{"formula": "elemental silicon", "sg": "Fd-3m", "case": "periodically ordered alloy containing 1 As_Si per 16 Si lattice sites, cell formula Si₁₅As, SG F-43m, charge 0, tensile axis [111], other σ_ij = 0", "xc": "DFT-r2SCAN", "volume change at 15% tensile strain [%]": 10.7, "volume change at 17.5% tensile strain [%]": 12.9, "volume change at 20% tensile strain [%]": 15.3, "volume change at 22.5% tensile strain [%]": 17.9}
{"formula": "Si3N4", "sg": "P63/m", "case": "β-Si3N4-type structure, in tension along [2-1-10], other stresses relaxed", "xc": "DFT-r2SCAN", "volume change at 15% tensile strain [%]": 7.3, "volume change at 17.5% tensile strain [%]": 8.6, "volume change at 20% tensile strain [%]": 9.9, "volume change at 21.6% tensile strain [%]": 10.8, "volume change at 22.5% tensile strain [%]": 11.2, "volume change at 23.1% tensile strain [%]": 12.7}
{"formula": "gallium monoarsenide", "sg": "F-43m", "case": "stretched equally in all directions within (110), thickness unconstrained", "xc": "DFT-r2SCAN", "change in volume when biaxially strained by 12% [%]": 21.2, "change in volume when biaxially strained by 14% [%]": 25.2, "change in volume when biaxially strained by 16% [%]": 29.3, "change in volume when biaxially strained by 18% [%]": 33.5, "change in volume when biaxially strained by 20% [%]": 37.9}
{"formula": "NiAl", "sg": "Pm-3m", "case": "in shear on (123) along [11-1], other stresses relaxed", "xc": "DFT-r2SCAN", "ΔV/V_0 at shear strain γ = 21% [%]": 1.4, "ΔV/V_0 at shear strain γ = 24.5% [%]": 1.8, "ΔV/V_0 at shear strain γ = 27% [%]": 2.1, "ΔV/V_0 at shear strain γ = 28% [%]": 2.2, "ΔV/V_0 at shear strain γ = 29.8% [%]": 2.3, "ΔV/V_0 at shear strain γ = 31.5% [%]": 2.5}
{"formula": "ruthenium monoaluminide", "sg": "Pm-3m", "case": "under [110] uniaxial compressive stress", "xc": "DFT-r2SCAN", "remark": "run without spin, though a magnetic state lies lower at the highest stress; past the first instability in r2SCAN", "ΔV/V_0 at a compressive strain of 12% [%]": -3.2, "ΔV/V_0 at a compressive strain of 14% [%]": -2.8, "ΔV/V_0 at a compressive strain of 15% [%]": -2.5, "ΔV/V_0 at a compressive strain of 16% [%]": -1.9}
{"formula": "aluminium nitride", "sg": "P6₃mc", "case": "periodically ordered alloy containing 1 Y_Al per 6 Al lattice sites, WZ structure, P31m Al₅YN₆ cell, charge state q = 0, (10-10)[-12-10] shear loading, other σ_ij = 0", "xc": "DFT-r2SCAN", "ΔV/V_0 at shear strain γ = 21% [%]": -1.5, "ΔV/V_0 at shear strain γ = 24.5% [%]": -2.1, "ΔV/V_0 at shear strain γ = 28% [%]": -3.0, "ΔV/V_0 at shear strain γ = 31.5% [%]": -4.0}
{"formula": "lithium metatantalate", "sg": "R3c", "case": "LiNbO₃-type, uniaxial tension along [10-11], other stress components relaxed", "xc": "DFT-r2SCAN", "volume change at 12.5% tensile strain [%]": 9.9}
{"formula": "elemental tantalum", "sg": "Im-3m", "case": "tensile axis ∥ [211], all other σ_ij = 0", "xc": "DFT-r2SCAN", "volume change at 1% tensile strain [%]": 0.3, "volume change at 2.5% tensile strain [%]": 0.8, "volume change at 5% tensile strain [%]": 1.6, "volume change at 7.5% tensile strain [%]": 2.4, "volume change at 8.8% tensile strain [%]": 2.7, "volume change at 10% tensile strain [%]": 2.9}
{"formula": "wolfram", "sg": "Im-3m", "case": "tensile axis [100], superimposed isotropic tension held at 2 GPa, remaining stresses relaxed, with the hydrostatically expanded crystal as the stress and strain reference", "xc": "DFT-r2SCAN", "volume change at 15% tensile strain [%]": 5.2, "volume change at 17.5% tensile strain [%]": 5.5, "volume change at 20% tensile strain [%]": 5.4}
{"formula": "SiO2", "sg": "P3121", "case": "α-quartz structure, in tension along [10-11], other stresses relaxed", "xc": "DFT-r2SCAN", "remark": "the indices depend on the axes' setting, which may be turned 180° about c from the usual one", "volume change at 12.5% tensile strain [%]": 5.1, "volume change at 15% tensile strain [%]": 5.5, "volume change at 17.5% tensile strain [%]": 6.0, "volume change at 20% tensile strain [%]": 6.8, "volume change at 22.5% tensile strain [%]": 7.5, "volume change at 25% tensile strain [%]": 8.4}
{"formula": "magnesium monoxide", "sg": "Fm-3m", "case": "under (110)[001] shear, all other stress components relaxed", "xc": "DFT-r2SCAN", "ΔV/V_0 at shear strain γ = 21% [%]": 0.4, "ΔV/V_0 at shear strain γ = 24.5% [%]": 0.6, "ΔV/V_0 at shear strain γ = 28% [%]": 1.1}
{"formula": "tantalum(III) nitride", "sg": "P-6m2", "case": "WC structure, sheared on the (11-22) plane in the [11-2-3] direction, all other stresses zero", "xc": "DFT-r2SCAN", "ΔV/V_0 at shear strain γ = 21% [%]": 2.9, "ΔV/V_0 at shear strain γ = 24.5% [%]": 4.0, "ΔV/V_0 at shear strain γ = 28% [%]": 5.4}
{"formula": "calcium difluoride", "sg": "Fm-3m", "case": "C1 (fluorite) structure, fully relaxed tensile deformation in the [100] direction", "xc": "DFT-r2SCAN", "remark": "past the first instability in r2SCAN", "volume change at 27.5% tensile strain [%]": 20.6, "volume change at 30% tensile strain [%]": 23.3, "volume change at 32.5% tensile strain [%]": 26.3, "volume change at 35% tensile strain [%]": 29.5, "volume change at 37.5% tensile strain [%]": 32.7, "volume change at 40% tensile strain [%]": 35.9}
{"formula": "gallium mononitride", "sg": "P6₃mc", "case": "wurtzite, (0001)[1-100] shear at a fixed hydrostatic pressure of 8 GPa, other stress components relaxed, stress and strain relative to the hydrostatic state", "xc": "DFT-r2SCAN", "ΔV/V_0 at shear strain γ = 1.4% [%]": 0.0, "ΔV/V_0 at shear strain γ = 3.5% [%]": 0.0, "ΔV/V_0 at shear strain γ = 7% [%]": -0.1, "ΔV/V_0 at shear strain γ = 10.5% [%]": -0.3, "ΔV/V_0 at shear strain γ = 14% [%]": -0.5, "ΔV/V_0 at shear strain γ = 17.5% [%]": -0.8}
{"formula": "tungsten monocarbide", "sg": "P-6m2", "case": "WC structure, sheared on the (10-10) plane in the [-12-10] direction, all other stresses zero", "xc": "DFT-r2SCAN", "ΔV/V_0 at shear strain γ = 1.4% [%]": 0.0, "ΔV/V_0 at shear strain γ = 3.5% [%]": 0.0, "ΔV/V_0 at shear strain γ = 7% [%]": 0.2, "ΔV/V_0 at shear strain γ = 10.5% [%]": 0.4, "ΔV/V_0 at shear strain γ = 14% [%]": 0.6, "ΔV/V_0 at shear strain γ = 17.5% [%]": 1.0}
{"formula": "Ga2O3", "sg": "C2/m", "case": "β-gallia-type structure, axes b < c < a, β = 104°, in tension along [10-1], other stresses relaxed", "xc": "DFT-r2SCAN", "remark": "past the first instability in r2SCAN", "volume change at 10% tensile strain [%]": 5.1, "volume change at 10.6% tensile strain [%]": 5.6, "volume change at 11.2% tensile strain [%]": 6.3, "volume change at 12.5% tensile strain [%]": 8.0}
{"formula": "carbon", "sg": "Fd-3m", "case": "tensile axis ∥ [210], all other σ_ij = 0", "xc": "DFT-r2SCAN", "remark": "past the first instability in r2SCAN", "volume change at 20% tensile strain [%]": 18.1, "volume change at 22.5% tensile strain [%]": 20.5, "volume change at 25% tensile strain [%]": 22.8, "volume change at 27.5% tensile strain [%]": 25.1, "volume change at 30% tensile strain [%]": 27.3}
{"formula": "indium monophosphide", "sg": "F-43m", "case": "periodically ordered alloy containing 1 S_P per 8 P lattice sites, electrically neutral F-43m cell of In₈P₇S, shear loading along [11-2] on (111), fully relaxed apart from the imposed shear", "xc": "DFT-r2SCAN", "ΔV/V_0 at shear strain γ = 1.4% [%]": 0.0, "ΔV/V_0 at shear strain γ = 3.5% [%]": 0.0, "ΔV/V_0 at shear strain γ = 7% [%]": -0.3, "ΔV/V_0 at shear strain γ = 10.5% [%]": -0.7, "ΔV/V_0 at shear strain γ = 14% [%]": -1.2, "ΔV/V_0 at shear strain γ = 17.5% [%]": -1.9}
{"formula": "aluminium", "sg": "Fm-3m", "case": "under [100] uniaxial compressive stress", "xc": "DFT-r2SCAN", "ΔV/V_0 at a compressive strain of 0.8% [%]": -0.3, "ΔV/V_0 at a compressive strain of 2% [%]": -0.7, "ΔV/V_0 at a compressive strain of 4% [%]": -1.2, "ΔV/V_0 at a compressive strain of 6% [%]": -1.6, "ΔV/V_0 at a compressive strain of 8% [%]": -1.8, "ΔV/V_0 at a compressive strain of 10% [%]": -2.0}
{"formula": "copper", "sg": "Fm-3m", "case": "under [100] uniaxial compressive stress", "xc": "DFT-r2SCAN", "ΔV/V_0 at a compressive strain of 8% [%]": -0.5, "ΔV/V_0 at a compressive strain of 8.3% [%]": -0.5, "ΔV/V_0 at a compressive strain of 8.6% [%]": -0.5, "ΔV/V_0 at a compressive strain of 10% [%]": -0.4, "ΔV/V_0 at a compressive strain of 12% [%]": -0.3}
{"formula": "elemental ruthenium", "sg": "P6₃/mmc", "case": "relaxed [2-1-10] tensile loading at a fixed hydrostatic pressure of 8 GPa, with the pressurized crystal as the stress and strain reference", "xc": "DFT-r2SCAN", "volume change at 1% tensile strain [%]": 0.5, "volume change at 2.5% tensile strain [%]": 1.3, "volume change at 5% tensile strain [%]": 2.5, "volume change at 7.5% tensile strain [%]": 3.6, "volume change at 10% tensile strain [%]": 4.6, "volume change at 12.5% tensile strain [%]": 5.3}
{"formula": "cobalt disilicide", "sg": "Fm-3m", "case": "fluorite phase, (001)[100] shear deformation with the remaining strain components free to relax", "xc": "DFT-r2SCAN", "remark": "past the first instability in r2SCAN", "ΔV/V_0 at shear strain γ = 10.5% [%]": 0.1, "ΔV/V_0 at shear strain γ = 14% [%]": -0.1, "ΔV/V_0 at shear strain γ = 15.8% [%]": -0.1, "ΔV/V_0 at shear strain γ = 17.5% [%]": -0.2, "ΔV/V_0 at shear strain γ = 21% [%]": -0.3, "ΔV/V_0 at shear strain γ = 24.5% [%]": -0.6}
{"formula": "tungsten silicide", "sg": "I4/mmm", "case": "C11b structure, uniaxial strain perpendicular to (001), in-plane lattice parameters fixed", "xc": "DFT-r2SCAN", "volume change at 1.2% tensile strain [%]": 1.2, "volume change at 3% tensile strain [%]": 3.0, "volume change at 6% tensile strain [%]": 6.0, "volume change at 9% tensile strain [%]": 9.0}
{"formula": "iridium", "sg": "Fm-3m", "case": "relaxed [100] tensile loading at a fixed hydrostatic pressure of 8 GPa, with the pressurized crystal as the stress and strain reference", "xc": "DFT-r2SCAN", "remark": "past the first instability in r2SCAN", "volume change at 27.5% tensile strain [%]": 13.5, "volume change at 30% tensile strain [%]": 14.9, "volume change at 32.5% tensile strain [%]": 16.2}